DFT (PBEsol) predicts that Fe1 La1 O6 Ra2 [Fm-3m, #225] (remark: not the ground state; doubtful) has a directionally averaged hole effective mass (harmonic mean) of 2.441 m₀. PBEsol on HSE06 bands + SOC predicts that ordered In<sub>0.5</sub>Al<sub>0.5</sub>Sb [P-4m2, #115] ((001) plane strained biaxially by +1%) has an isotropically averaged electron mobility μ<sub>e</sub> at room temperature of 7936 cm² V⁻¹ s⁻¹, a μ<sub>n</sub> (∥ strain plane, avg., 300 K) of 7842 cm² V⁻¹ s⁻¹, an electron mobility perpendicular to the strained plane at room temperature of 8125 cm² V⁻¹ s⁻¹, a one-third of the trace of the hole mobility tensor at room temperature of 360.0 cm² V⁻¹ s⁻¹, a ⟨μ<sub>h</sub>⟩ in the strained plane (300 K) of 356.8 cm² V⁻¹ s⁻¹ and a component of the hole mobility tensor normal to the strained plane at room temperature of 366.6 cm² V⁻¹ s⁻¹. As measured, In0.5Al0.5Sb (alloy, F-43m) has a hole mobility of 80 cm²/(V s) (298 K, p-type). r2SCAN meta-GGA predicts that Al1 Cu1 Ni1 Ti1 [P6<sub>3</sub>mc, #186] has a ρ of 6.087 g/cm3, an average nearest-neighbor distance of 2.447 Å, a unit cell dimension a of 4.058 Å, a unit cell dimension c of 7.542 Å and a mean bond length between the Ti site and its 14 nearest neighbours of 2.787 Å. r2SCAN meta-GGA gives Cd1 Hg4 Se2 Te3 [Imm2, #44] ((010) plane strained biaxially by +0.5%) (remark: without LO-TO splitting) a highest phonon wavenumber at q = 0 (without LO–TO splitting) of 166 cm^-1.